According to r²SCAN+rVV10, Ag1 Ba1 C8 (P6mm) has a bulk modulus of 82 GPa. According to r²SCAN+rVV10, Ac2 Cs1 Cu1 Se3 Te1 (Cmcm) has a bulk modulus of 37 GPa. According to r²SCAN, Bi1 La1 O4 (P2₁) has a bulk modulus of 124 GPa. According to DFT-LDA, N8 Ti2 W5 (Cmmm) has a bulk modulus of 290 GPa. According to GGA-PBEsol, Nb2 S1 (P4/nmm) has a bulk modulus of 114 GPa. At the r²SCAN level, Ta2WZn2 (I4/mmm) shows a bulk modulus of 166 GPa. At the r²SCAN+U level, NaCrGe₂O₆ pyroxene shows a bulk modulus of 100 GPa. At the DFT-LDA level, Rh4Pt2Be5 (I4mm) shows a bulk modulus of 254 GPa. According to r²SCAN, Ga1 Ni1 Ta1 (Pnma) has a bulk modulus of 205 GPa. According to r²SCAN+rVV10, In3 Li3 S4 Se4 Zn2 (P2₁/m) has a bulk modulus of 38 GPa. At the r²SCAN level, Fe1 O7 Ti3 (P1̄) shows a bulk modulus of 199 GPa. At the GGA-PBEsol level, LiMgCu4 (F-43m) shows a bulk modulus of 97 GPa. According to r²SCAN+rVV10, niobium pentoxide (C2/m) has a bulk modulus of 103 GPa. According to r²SCAN, Li₂WO₄·H₂O (P2₁) has a bulk modulus of 23 GPa. At the r²SCAN+U level, Ba2 Mo1 Ni8 O32 Sr2 V7 (P1) shows a bulk modulus of 99 GPa. According to r²SCAN, Sr2NdTaO6 (P21/c) has a bulk modulus of 141 GPa. According to r²SCAN+rVV10, As12 Sn10 Sr7 (C2/m) has a bulk modulus of 47 GPa. According to r²SCAN, WMnIr2 (P4/mmm) has a bulk modulus of 263 GPa. At the r²SCAN+rVV10 level, In2Ti4O9 (P-1) shows a bulk modulus of 72 GPa. According to r²SCAN, KTh2O2 (I4/mmm) has a bulk modulus of 23 GPa. At the r²SCAN level, Ag1 F4 O1 V1 (P2₁/c) shows a bulk modulus of 27 GPa. According to r²SCAN+rVV10, CdAsSe2Br (C2/m) has a bulk modulus of 31 GPa. At the r²SCAN+rVV10 level, Li4CaAs2 (R-3m) shows a bulk modulus of 43 GPa. According to r²SCAN, WB3 (P63/mmc) has a bulk modulus of 299 GPa.